Al1 Rh2 Sc6 [Immm, No. 71] | DFT (r2SCAN) | CIE L* 78 | CIELAB red-green coordinate a* 1 | CIELAB yellow-blue coordinate b* 5 | CIELAB chroma C* 5
Sn4Sb2AsSe [Fmm2] | r2SCAN+rVV10 | CIE L* 86 | CIELAB red-green coordinate a* -1 | CIELAB yellow-blue coordinate b* -1 | CIELAB chroma C* 2
Al2 Pt1 Rh1 [P4/mmm, No. 123] | DFT (r2SCAN) | CIE L* 74 | CIELAB red-green coordinate a* 6 | CIELAB yellow-blue coordinate b* 9 | CIELAB chroma C* 11
CaNiZn [P63/mmc] | DFT (r2SCAN) | CIE L* 82 | CIELAB red-green coordinate a* 1 | CIELAB yellow-blue coordinate b* 1 | CIELAB chroma C* 1
Ga2 La3 Si2 [C2/m, No. 12] | DFT (r2SCAN) | CIE L* 76 | CIELAB red-green coordinate a* 0.00 | CIELAB yellow-blue coordinate b* 0.00 | CIELAB chroma C* 0.00
CaAuGaAl2 [I4mm] | DFT (r2SCAN) | CIE L* 81 | CIELAB red-green coordinate a* -4 | CIELAB yellow-blue coordinate b* -1 | CIELAB chroma C* 4
P3 Pd3 Sr2 [Immm, No. 71] | DFT (r2SCAN) | CIE L* 67 | CIELAB red-green coordinate a* 4 | CIELAB yellow-blue coordinate b* 0.00 | CIELAB chroma C* 4
Mo2CoNi [Pmmm] | DFT (r2SCAN) | CIE L* 83 | CIELAB red-green coordinate a* 1 | CIELAB yellow-blue coordinate b* 0.00 | CIELAB chroma C* 1
Ir5In3 [Cmmm] | DFT (r2SCAN) | CIE L* 80 | CIELAB red-green coordinate a* 1 | CIELAB yellow-blue coordinate b* 2 | CIELAB chroma C* 2
YAgAl2 [R-3m] | DFT (r2SCAN) | CIE L* 78 | CIELAB red-green coordinate a* -1 | CIELAB yellow-blue coordinate b* -3 | CIELAB chroma C* 3
O6 Sc5 [C2/m, No. 12] | DFT (r2SCAN) | CIE L* 86 | CIELAB red-green coordinate a* -6 | CIELAB yellow-blue coordinate b* 29 | CIELAB chroma C* 29
Ca2 In4 La1 Sr1 [R-3m, No. 166] | DFT (r2SCAN) | CIE L* 83 | CIELAB red-green coordinate a* -1 | CIELAB yellow-blue coordinate b* -1 | CIELAB chroma C* 1
Ge5 La2 Ru3 [Ibam, No. 72] | DFT (r2SCAN) | CIE L* 73 | CIELAB red-green coordinate a* 1 | CIELAB yellow-blue coordinate b* 3 | CIELAB chroma C* 3
Ba2 In3 Sn1 [Cm, No. 8] | DFT (r2SCAN) | CIE L* 78 | CIELAB red-green coordinate a* 0.00 | CIELAB yellow-blue coordinate b* -3 | CIELAB chroma C* 3
Mg2 Rh3 W1 [P4/mmm, No. 123] | DFT (r2SCAN) | CIE L* 81 | CIELAB red-green coordinate a* 2 | CIELAB yellow-blue coordinate b* 5 | CIELAB chroma C* 6
ZrRh2Si2 [I4/mmm] | DFT (r2SCAN) | CIE L* 78 | CIELAB red-green coordinate a* 0.00 | CIELAB yellow-blue coordinate b* 10 | CIELAB chroma C* 10